First-principles data

compound; symmetry; system; theory; computed largest energy gap near the Fermi level [eV]; computed energy separation between the highest filled and lowest empty states [eV]
In3NP2; Cm; neutral indium-site vacancy (V(In)) (site 4 of 6), 36-atom cell; HSE06; 0.408; 0.000